Simulation summary

r2SCAN+rVV10 predicts that BuNH2 adsorbed on α-cristobalite SiO2(101) with 2.4 OSiMe3 and 2.4 OH per nm² (molecularly adsorbed at 0.61 per nm²) (remark: not checked against measurements; one of several forms of this termination) has an adsorption energy E_ads (negative = exothermic) of -0.95 eV.
RPBE//rev-vdW-DF2 gives adsorbed SiI₂ on Si-terminated C54-TiSi₂(111) (remark: the same calculation in rev-vdW-DF2 missed its lab check; some starts fell apart, so it may be short-lived) an E_ads (negative if bound) of -1.35 eV and a formation energy (gas-phase references: HI, SiH₄, H₂) of -1.38 eV.
r2SCAN+rVV10//rev-vdW-DF2 gives Mo(CH2CHCH2)Cp(CO)2 adsorbed on Mo(110) precovered with 4.6 H per nm² (lateral cell area: 1.75 nm²) (remark: the same calculation in rev-vdW-DF2 missed its lab check on clean surfaces; a bond is so stretched that an adsorbate may be little more than its pieces; an adsorbed state may be short-lived) an E_ads (negative if bound) of -5.74 eV.
r2SCAN+rVV10 gives dicobalt hexacarbonyl tert-butylacetylene adsorbed on bare monoclinic HfO2(-111) (molecularly adsorbed at 0.76 per nm²) (remark: not checked against measurements; at best metastable, as a reacted form is lower in r2SCAN+rVV10) an adsorption energy E_ads (negative = exothermic) of -1.96 eV.
RPBE-D3//r2SCAN+rVV10 predicts that WCl₅ adsorbate on a hydroxylated monoclinic ZrO₂(1̄11) surface with a bridging OH coverage of 4.5 per nm² (molecularly adsorbed at 0.75 per nm²) (remark: not checked against measurements; a bond of the surface opens) has an adsorption energy E_ads (negative = exothermic) of -2.84 eV.
r2SCAN+rVV10//rev-vdW-DF2 gives C₆H₆_ads on tungsten (110) (remark: the same calculation in rev-vdW-DF2 missed its lab check) an E_ads (negative if bound) of -2.95 eV and a ΔE_form (ref. CH₄(g) and H₂(g)) of 4.32 eV.
RPBE-D3//r2SCAN+rVV10 gives NH2 adsorbed on amorphous Al2O3 with 7.2 OH per nm² (coverage 0.90 per nm², intact) (remark: not checked against measurements; one small patch, and a learned potential made the glass; the surface is metastable, as it has a lower form) an adsorption energy E_ads (negative = exothermic) of -0.96 eV.
r2SCAN+rVV10//rev-vdW-DF2 gives SiCl4 adsorbed on Rh(211) (remark: the same calculation in rev-vdW-DF2 missed its lab check; the slab's lower magnetic state isn't used) an E_ads (negative if bound) of -1.10 eV and a formation energy (gas-phase references: HCl, SiH₄, H₂) of -4.42 eV.
optB88-vdW//rev-vdW-DF2 predicts that MoF₃/t-MoSi₂(112) (Si-terminated) (remark: the same calculation in rev-vdW-DF2 missed its lab check) has an E_ads (negative if bound) of -3.44 eV and a formation energy w.r.t. Mo(s) + HF(g) + H₂(g) of -2.27 eV.
rev-vdW-DF2//r2SCAN+rVV10 predicts that SiH4 adsorbed on zinc-blende ZnS(110), with one H2S for each top Zn, a third of them split into SH and H (molecularly adsorbed at 0.82 per nm²) (remark: not checked against measurements; the surface is metastable, as it has a lower form) has an adsorption energy E_ads (negative = exothermic) of -0.24 eV.
optB88-vdW//rev-vdW-DF2 gives AlCpI2 adsorbed on Al/Ni-terminated NiAl(110) (remark: the same calculation in rev-vdW-DF2 missed its lab check; some starts fell apart, so it may be short-lived) an E_ads (negative if bound) of -1.99 eV and an E_f (vs. Al(s), CH₄(g), HI(g), H₂(g)) of 1.69 eV.
optB88-vdW//rev-vdW-DF2 predicts that AlH₃_ads on copper (111) (remark: the same calculation in rev-vdW-DF2 missed its lab check; some starts fell apart, so it may be short-lived) has an E_ads (negative if bound) of -1.68 eV and a formation energy referenced to solid aluminum and H₂ gas of -0.47 eV.
HSE06-D3//r2SCAN+rVV10 predicts that (3-aminopropyl)triethoxysilane adsorbed on β-Si3N4(0001) with 6.0 F and 6.0 NH per nm² (molecularly adsorbed at 0.67 per nm²) (remark: not checked against measurements) has an adsorption energy E_ads (negative = exothermic) of -0.99 eV.
rev-vdW-DF2 predicts that the H₂O adsorbate on the N/Ti-terminated TiN(100) facet (remark: this method missed its lab check) has an E_ads (negative if bound) of -0.61 eV.
r2SCAN+rVV10//rev-vdW-DF2 gives Al(CH₃)I₂ adsorbed on the Al-terminated θ-CuAl₂(001) surface (remark: the same calculation in rev-vdW-DF2 missed its lab check) an E_ads (negative if bound) of -1.91 eV and an E_f (vs. Al(s), CH₄(g), HI(g), H₂(g)) of -3.23 eV.
rev-vdW-DF2//r2SCAN+rVV10 gives SiMe4 adsorbed on bare Cu2O(111) (molecularly adsorbed at 0.81 per nm²) (remark: not checked against measurements) an adsorption energy E_ads (negative = exothermic) of -0.61 eV.